First-principles data

r²SCAN+rVV10 predicts that NaAgGeSeS2 (Cc) has a magnetic moment of 0.0 μB per atom.

r²SCAN predicts that Zr2VAl3 (R-3m) has a largest atomic moment of 2.08 μB, a magnetisation of 0.00 T, a size of the spin polarisation at Fermi level of 0.00 % and a lead of parallel spins over the best other order of -347 meV per magnetic atom.

HSE predicts that PbMgTeO6 (P-31c) has a calculated band gap of 2.9 eV.

r²SCAN gives B3As2P (Imm2) a density of 4.55 g/cm³, an energy above competing phases of 28 meV/atom and a cohesive energy of 4.82 eV/atom.

r²SCAN predicts that Na4GeNb2TeO12 (C2) has a calculated least direct gap of 3.21 eV.

r²SCAN predicts that the (11-22) surface of Ta2Ge3Si (P3112) has a surface energy of 1.6 J/m².

r²SCAN gives CaTi3SiN2 (P4/nmm) a volume of 15 Å³ per atom.

r²SCAN gives Ti4Ni5Sb5 (titanium nickel antimonide) (I-4) a density of 7.21 g/cm³, an energy above competing phases of -3 meV/atom, a cohesive energy of 4.52 eV/atom and a states at Fermi level of 0.38 per eV per atom.